DFT results

According to MS0, BaHfAs2O8 [P-3] has a theoretical band gap E_g of 4.58 eV.